When tris(methylcyclopentadienyl)yttrium adsorbed on a full inhibitor layer of aniline (bound by aniline → C6H6N* + ½ H2; 2.7 per nm²), less one molecule per cell, on pristine W(110) (1.48 nm² cell) is calculated with r2SCAN+rVV10, the nearest-neighbor distance from the molecule's C to surface W is 2.31 Å, the height of the precursor Y atom above the topmost heavy atom of the undisturbed layer is 2.3 Å and the Q_Bader(adsorbate) is -0.65 e.